Computed values

| Crystal | Space group | Case | Theory | Remark | Quadrupole coupling eQVzz/h of ⁵⁵Mn [MHz] |
|---|---|---|---|---|---|
| β-Si3N4 | P63/m | Mn on Si's site, charge 0, spin 3/2, about Cs symmetry, nucleus: Mn with 4 N at 1.80 to 1.85 Å, part of the defect and with the most spin | r2SCAN on HSE06 geometries | not checked against measurements | -81.0 |